DFT results

ordered CsPbCl1.5Br1.5 in #47 by DFT (PBE) (remark: doubtful: it includes the strain energy of another functional's geometry) → energy relative to the P-4m2 order -6.099 meV/atom
Ga2NP in #46, chemically ordered, C2 by PBE+D3 (remark: doubtful: it includes the strain energy of another functional's geometry) → energy relative to the P-4m2 order 17.76 meV/atom
CuPt-ordered GaP0.5As0.5 in #160 by DFT (PBEsol) → energy relative to the P-4m2 order 1.656 meV/atom
ordered Al0.5Ga0.5P0.5As0.5 in #24 by DFT (PBEsol) → energy relative to the P-4m2 order 1.474 meV/atom